{"compound": "(10-11)-oriented NaLuPt6Au2B2 surface", "space_group": "P6/mmm", "method": "DFT (r2SCAN)", "work function φ [eV]": 4.56}
{"compound": "MnIn31As31S", "space_group": "R3m", "method": "r2SCAN+rVV10", "largest atomic magnetic moment [μB]": 4.18, "net magnetization [T]": 0.00, "lowest energy among non-FM spin configurations, referenced to FM [meV per magnetic atom]": -2}
{"compound": "La2Th2TiN5", "space_group": "Immm", "method": "DFT (r2SCAN)", "ρ [g/cm^3]": 8.65, "energy relative to the most stable decomposition products [meV per atom]": 70, "crystal binding energy relative to isolated atoms [eV/atom]": 6.51, "DOS at the Fermi level [per eV per atom]": 0.22}
{"compound": "CoRuAlSi", "space_group": "F-43m", "method": "DFT (r2SCAN)", "net magnetization [Bohr magnetons per atom]": 0.00}
{"compound": "cubic cesium tin chloride", "space_group": "Pm-3m", "method": "r2SCAN+rVV10", "ρ [g/cm^3]": 3.53, "energy relative to the most stable decomposition products [meV per atom]": 27, "crystal binding energy relative to isolated atoms [eV/atom]": 3.33, "experimental value": "CsSnCl3 (monoclinic, P21/c): density = 3.46 g/cm³ (single crystal, X-ray density)"}
{"compound": "Nb2Mo4C5", "space_group": "C2/m", "method": "DFT (r2SCAN)", "modulus of rigidity [GPa]": 138, "E [GPa]": 349}
{"compound": "(101)-oriented AcNi2As2 surface", "space_group": "I4/mmm", "system": "spin polarization neglected", "method": "DFT (r2SCAN)", "γ_surf [J/m^2]": 0.92}
{"compound": "Lu2Mg3O6", "space_group": "Cmc21", "method": "DFT (r2SCAN)", "atomic volume [Å³ per atom]": 10.9}
{"compound": "ordered In0.5Al0.5Sb", "space_group": "I-42d", "method": "HSE06+D3", "net magnetization [Bohr magnetons per atom]": 0.00}
{"compound": "NaMg2Hf2Ta11", "space_group": "P4/mmm", "method": "DFT (r2SCAN)", "modulus of rigidity [GPa]": 41, "E [GPa]": 107}
{"compound": "Ni2Pt3", "space_group": "R-3m", "method": "DFT (r2SCAN)", "atomic volume [Å³ per atom]": 13.9}
{"compound": "LuCoB4", "space_group": "Pbam", "method": "DFT (r2SCAN)", "incompressibility [GPa]": 226}
{"compound": "Zr2MoCN", "space_group": "Pmma", "method": "DFT (r2SCAN)", "modulus of rigidity [GPa]": 151, "E [GPa]": 377}
{"compound": "(0001)-oriented Th2Pa2O9 surface", "space_group": "P-3m1", "method": "DFT (r2SCAN)", "γ_surf [J/m^2]": 0.86}
{"compound": "CsCr6Te8", "space_group": "P-3", "method": "DFT (r2SCAN)", "formation enthalpy [eV/atom]": -0.53}
{"compound": "PbZr2O6", "space_group": "Pc", "method": "DFT (r2SCAN)", "ρ [g/cm^3]": 7.34, "energy relative to the most stable decomposition products [meV per atom]": 32, "crystal binding energy relative to isolated atoms [eV/atom]": 6.26}
{"compound": "GdAg7CdSn3Te4Se8", "space_group": "P1", "method": "r2SCAN+rVV10", "atomic volume [Å³ per atom]": 28.6}
{"compound": "(0001)-oriented NaZnP surface", "space_group": "P6_3/mmc", "method": "DFT (r2SCAN)", "γ_surf [J/m^2]": 0.50}
{"compound": "CuSb", "space_group": "P6_3/mmc", "method": "DFT (r2SCAN)", "ρ [g/cm^3]": 7.98, "energy relative to the most stable decomposition products [meV per atom]": 39}
{"compound": "La2ZrBe4", "space_group": "R-3m", "system": "(0001) surface", "method": "r2SCAN+rVV10", "work function φ [eV]": 2.86}
{"compound": "Hf9N4S8", "space_group": "P-3m1", "system": "(0001) surface", "method": "DFT (r2SCAN)", "work function φ [eV]": 3.92}
{"compound": "Ba3PN", "space_group": "Pnma", "method": "hybrid DFT (HSE06)", "theoretical energy band gap [eV]": 0.95}
{"compound": "SrCd3GeS6", "space_group": "Cc", "method": "DFT (r2SCAN)", "theoretical minimum direct band gap [eV]": 2.59, "theoretical electronic band gap E_g with SOC included [eV]": 2.59}
{"compound": "Ta3NbNi2", "space_group": "Cmmm", "system": "(012) surface, no spin", "method": "DFT (r2SCAN)", "γ_surf [J/m^2]": 2.94}